GFN1-xTB (tight binding) run on Ge7Si3 (Imm2) finished: Θ_D (elastic) = 346.3 K
DFT-PBE run on MgZnSiO4 (Imma) finished: Θ_D (elastic) = 708.8 K
PET-MAD-S 1.6 (machine-learned potential) run on Sn3PbSeS3 (P4/mmm) finished: Θ_D (elastic) = 242.6 K
DFT-PBEsol run on ScAlO3 (R3c) finished: Θ_D (elastic) = 779.2 K
DFT-PBEsol run on CuAu-ordered AlGaAs2 (P-4m2) finished: Θ_D (elastic) = 352.7 K
DFT-PBE run on ordered CdTe0.75Se0.25 (P-43m) finished: Θ_D (elastic) = 161.9 K
DFT-PBEsol run on Sc2PdPtSb2 (P-4m2) finished: Θ_D (elastic) = 308.2 K
DFT-PBE run on ordered Al0.25In0.75Sb (P-43m) (remark: doubtful) finished: Θ_D (elastic) = 174.8 K
DFT-PBEsol run on hafnium germanate (P2/c) finished: Θ_D (elastic) = 409.7 K
SevenNet-0 (machine-learned potential) run on Sr5P3O12 (P-1) finished: Θ_D (elastic) = 334.1 K
PW91 run on Na4HF3 (Pm-3m) finished: Θ_D (elastic) = 474.0 K
DFT-PBE run on Sc3InN4 (Pm-3m) finished: Θ_D (elastic) = 706.5 K
PET-OMAD-S (machine-learned potential) run on ordered Cd0.25Hg0.75Te (P-43m) finished: Θ_D (elastic) = 118.7 K
SevenNet-0 (machine-learned potential) run on Zn2SO (P-4m2) finished: Θ_D (elastic) = 341.6 K
MACE-MPA-0 (machine-learned potential) run on Ga2AlN2Sb (Cm) finished: Θ_D (elastic) = 260.2 K
DFT-PBE run on HfGeN2O (Cc) finished: Θ_D (elastic) = 310.7 K